Calculated properties

compound; symmetry; theory; cell volume per atom [Å^3/atom]
BaN3Cl; P21/m, monoclinic; GGA-PBEsol; 19
TlLaIn2Cl6; R3; PET-MAD-S 1.6 (machine-learned potential); 34
SrCaCo4Ga4; F222, orthorhombic; r²SCAN; 18
Tl3AsO4 (thallium(I) arsenate); P63, hexagonal; GGA-PBEsol; 21
TiGa2Al3; P-4m2, tetragonal; HSE; 17
TaSi; P213, cubic; BEEF-vdW; 16
Hf4CoZn; P4/mmm; SevenNet-0 (machine-learned potential); 19
Sr2La3ScSn2O12; R3, rhombohedral; MACE-MPA-0 (machine-learned potential); 15
Ca3ZnCd3; Imm2, orthorhombic; r²SCAN; 27
Mg2ZnBN3; I4/mmm, tetragonal; MACE-MPA-0 (machine-learned potential); 11
Pd2Ga2Al; P-3m1, trigonal; r²SCAN; 16
Hf2Ti4BiSb; P-1, triclinic; r²SCAN; 20